DFT results

compound  symmetry  system  functional  average volume per atom [Å³ per atom]
barium strontium calcium selenide BaSr₂CaSe₄  #65  -  PET-OMAD-S (machine-learned potential)  29.9
Ta-Rh-Pb compound TaRhPb  #216  -  r2SCAN  20.3
rubidium potassium palladium bromide RbKPdBr₄  #47  at 6 GPa  PET-MAD-S 1.6 (machine-learned potential)  27.7
Pd-Pt-Al compound PdPt₂Al₃  #123  -  OFR2  14.2
Zr-Co compound ZrCo₅  #216  -  HSE06  13.4
AgHSe  #39  -  r2SCAN+rVV10  20.0
lanthanum nitride La₄N₃  #221  -  HSE06  20.8
Mo-Ag compound Mo₃Ag  #10  -  HSE06  15.9
Ti-Cu compound TiCu₂  #129  -  OFR2  13.1
Ge₃Si₇  #160  -0.75% biaxial strain in the (0001) plane  GFN1-xTB (tight binding)  22.4
barium strontium telluride Ba₄SrTe₅  #139  -  vdW-DF2  45.6
Cs₂AgAuTiS₄  #21  at 1.5 GPa  LDA  24.3